{"compound": "cubic Mo2NbTi", "space_group": "No. 225", "method": "DFT-PBEsol", "average electron speed at the Fermi level [10⁵ m/s]": 5.126, "shear modulus (VRH average) [GPa]": 47.02, "modulus of elasticity (Hill average) [GPa]": 131.2, "c11 [GPa]": 307.6, "c12 [GPa]": 157.4, "c44 [GPa]": 34.06}
{"compound": "D03 LaMg3", "method": "DFT (LDA)", "remark": "doubtful", "average electron speed at the Fermi level [10⁵ m/s]": 5.162}